Simulation summary

the GaNa₅Ge₂(1 1 0) surface (P2₁/m, no. 11) was studied in r2SCAN meta-GGA, where its surface energy equals 0.37 J/m2. Within r2SCAN meta-GGA, the (110) surface of CrMnSi2 (P21) is found to have a surface energy of 2.00 J/m2.